Calculations on the (1 0 -2) monoclinic BaFe2(SeO3)4 surface [P2/c] (terminated by half a layer of Fe, with Se beneath, from the bulk band edges) with HSE06 yield an EA of 3.51 eV.

Calculations on the neutral point defect V_N in WC-type niobium(III) nitride (N-rich conditions) with r²SCAN yield a formation energy of 4.69 eV.

Calculations on the (0001) surface of Al2WO6 [P-31m] (ending in half a plane of Al over 3 O) with r²SCAN yield a surface formation energy of 1.35 J/m².

With r2SCAN with HSE06 band edges, we obtain for the point defect Cr_Al in monoclinic SrAl2O4 (strontium monoaluminate) [P2_1] (Wyckoff site 2a, (x, y, z) = (0.22, 0.32, 0.71), atomic chemical potentials minimizing the defect formation energy) a formation energy with the Fermi level at midgap of 1.14 eV.

With r2SCAN+rVV10, we obtain for the neutral point defect V_Sb in hexagonal Ba3SbBO3 [P6_3/mmc] (Sb-rich conditions) a formation energy of 4.53 eV.

Calculations on the point defect V_O in kyanite (Al2SiO5) [P-1] (crystallographic site 2i, (x, y, z) = (0.44, 0.72, 0.94)) with HSE06 (remark: further charges may be stable) yield a zero-phonon line (ZPL) for electron capture at q = +1 of 4.51 eV, a reorganisation energy λ for electron capture by a centre of charge +1 of 1.76 eV, an average phonon energy for electron capture in charge state +1 of 77 meV, a Huang–Rhys factor (lower bound) for electron capture in the +1 charge state of 22.8, a classical barrier for nonradiative electron capture in the +1 charge state of 1.07 eV and a vertical emission energy for radiative electron capture by the +1 state of 2.74 eV.

Calculations on orthorhombic TaRhS4 [Pmn2_1] with HSE06 yield a calculated monolayer band gap of 1.11 eV.

With HSE06, we obtain for Be on In's site next to N on P's site in zinc-blende InP [F-43m] a pair binding energy (EF at the VBM, > 0 is attractive) of 0.40 eV, a pair binding energy (EF at midgap, > 0 is attractive) of -0.14 eV, a pair binding energy (EF at the CBM, > 0 is attractive) of -0.14 eV and a pair binding energy (neutral pair from neutral constituents, > 0 is attractive) of -0.14 eV.

Calculations on the (0 1 0) orthorhombic Sr2ZnAsP surface [Cmc2_1] (Sr-terminated, with P beneath, from the bulk band edges) with r2SCAN+rVV10 yield an EA of 1.67 eV.

With r2SCAN with HSE06 band edges, we obtain for the point defect H_i in tetragonal Zr2Pt2GaSb [I-42d] (under the most favorable growth conditions for the defect) a formation energy with the Fermi level at midgap of 1.34 eV.

With r2SCAN+rVV10, we obtain for the (130) surface of BaGdAuSe3 [Cmcm] (ending in Au over BaSe) an average surface stress (fxx + fyy)/2 (positive in tension) of 0.6 N/m.

With HSE06, we obtain for the N_O-V_Zn complex in monoclinic InGaZnO4 (indium gallium zinc oxide) [P2/m] (ordered mixed crystal) (remark: N_O–v_Zn(+3) can rearrange into a lower defect; the host may rearrange around N_O–v_Zn(+3); N_O–v_Zn(+2) can rearrange into a lower defect; the host may rearrange around N_O–v_Zn(+2); N_O–v_Zn can rearrange into a lower defect) an ε(3+/2+) − Ev of 1.61 eV and an Ec − ε(3+/2+) of 1.37 eV.